Computed values

At the HSE06 + SOC level, electrons in Lu2Sn2O7 [Fd-3m] shows a thermoelectric power at 600 K and a carrier density of 1e+18 cm⁻³ of -443 μV/K, a thermoelectric power at 600 K and a carrier density of 1e+19 cm⁻³ of -249 μV/K and a thermoelectric power at 600 K and a carrier density of 1e+20 cm⁻³ of -91 μV/K.